According to rev-vdW-DF2, the band of the O-H stretch of OH bonded to two Hf (2 modes per cell) at the reacting site before the step O-H* + HfCp2Cl2 → O-Hf(C5H5)2Cl* + HCl on hydroxylated m-HfO$_2$($\bar{1}$11) with 2.3 terminal and 2.3 bridging OH groups per nm² (1.3 nm² supercell) (remark: other bonds also changed, which the equation doesn't show) has a ⟨d⟩ of the stretching bonds of 0.975 Å.
At the GGA-PBEsol level, the band of the Si-O stretch of OH bonded to Si (mixed with the bend of OH bonded to Si; motion of the slab's own bonds; 6 modes per cell) at the reacting site before the step O-H* + HfCp2Me2 → O-Hf(C5H5)2Me* + CH4 on (101) surface of α-cristobalite SiO$_2$ with 4.9 Q³ silanols/nm² (1.6 nm² supercell) shows a ⟨d⟩ of the stretching bonds of 1.641 Å.
At the GGA-PBEsol level, the band of the Ge-H stretch of GeH3 bonded to Si (4 modes per cell) at the reacting site after the step Ge2H6(g) → GeH3* + GeH3* (at two top atoms that face each other across a trough (bare Si and bare Si)) on H/Si(110) (H-capped everywhere but the reacting site) (1.3 nm² supercell) (remark: the product may have lower forms) shows a ⟨d⟩ of the stretching bonds of 1.538 Å.
According to rev-vdW-DF2, the band of the symmetric N-H stretch of NH2 bonded to Si (2 modes per cell) at the reacting site after the step N-H* + HfCl4 → N-HfCl3* + HCl on β-Si$_3$N$_4$(10$\bar{1}$0) with 4.5 NH$_2$/nm² and 4.5 NH/nm² (1.3 nm² supercell) (remark: the product may have lower forms) has a ⟨d⟩ of the stretching bonds of 1.020 Å.
At the r2SCAN+rVV10 level, the band of the antisymmetric C-H stretch of CH3 bonded to Si (6 modes per cell) at the reacting site after the step SiMe3(NMe2) → SiMe3* + NMe2* on W(110) with 0.5 ML O in threefold hollows, (2×1) (1.1 nm² supercell) (remark: the product may have lower forms) shows a ⟨d⟩ of the stretching bonds of 1.094 Å and a Cartesian spring constant between the bonded atoms along the internuclear axis of 30.2 eV/Å².
At the GGA-PBEsol level, the band of the antisymmetric Mo-C stretch of C bonded to Co, three Mo and O (mixed with the Co-C stretch of C bonded to Co, three Mo and O; the lower in wavenumber of 2 such; one mode per cell) at the reacting site after the step CoCp(CO)2 → Co(C5H5)(CO)* + CO* on clean Mo(110) surface (1.1 nm² supercell) (remark: the product may have lower forms) shows a ⟨d⟩ of the stretching bonds of 2.216 Å.
According to rev-vdW-DF2, the band of the O-H stretch of hydrogen-bonded OH bonded to Si (11 modes per cell) at the reacting site before the step O-H* + HfCl4 → O-HfCl3* + HCl on (0001) face of 4H-SiC with each surface silicon capped by a single OH group (1.0 nm² supercell) (remark: an idealized termination) has a ⟨d⟩ of the stretching bonds of 0.983 Å.
According to r2SCAN+rVV10, the band of the O-H stretch of hydrogen-bonded OH bonded to In and Zn (one mode per cell) at the reacting site after the step O-H* + O-AlMe2* → (O)2AlMe* + CH4 (earlier: AlMe3 monomer binds at O-H and loses Me as CH4) on amorphous InGaZnO$_4$ with 6.9 OH/nm² (1.2 nm² supercell) (remark: one small patch, and a learned potential made the glass; the product may have lower forms) has a ⟨d⟩ of the stretching bonds of 0.970 Å and a H-bond length d(H···O) of 2.11 Å.
According to r2SCAN+rVV10, the band of the Ir-Si stretch of Si bonded to three C and Ir (mixed with the skeletal bend at Si bonded to three C and Ir; one mode per cell) at the reacting site before the step SiMe3* → SiMe2* + Me* (earlier: SiMe3(NMe2) dissociates at its bond to NMe2) on clean Ir(111) surface (1.0 nm² supercell) has a ⟨d⟩ of the stretching bonds of 2.414 Å, a Cartesian spring constant between the bonded atoms along the internuclear axis of 5.6 eV/Å² and a proportion of the band due to the named motion of 41 %.
According to rev-vdW-DF2, the band of the symmetric N-C stretch of CH3 bonded to N (5 modes per cell) at the reacting site after the step Ta(NMe2)5 → Ta(NMe2)4* + NMe2* on bare Ru(0001) (1.0 nm² cell) (remark: the product may have lower forms) has a ⟨d⟩ of the stretching bonds of 1.464 Å.
According to r2SCAN+rVV10, the band of the symmetric C-H stretch of CH3 bonded to In (2 modes per cell) at the reacting site after the step InMe3 → InMe2* + Me* on bare Rh(111) (1.0 nm² cell) (remark: the product may have lower forms) has a ⟨d⟩ of the stretching bonds of 1.092 Å and a Cartesian spring constant between the bonded atoms along the internuclear axis of 30.7 eV/Å².
At the rev-vdW-DF2 level, the band of the Al-O stretch of OH bonded to Al (5 modes per cell) on hydroxylated (1$\bar{1}$02) surface of α-Al$_2$O$_3$ at OH coverages of 4.1 nm⁻² (terminal) and 4.1 nm⁻² (bridging) (1.2 nm² supercell) shows a ⟨d⟩ of the stretching bonds of 1.806 Å.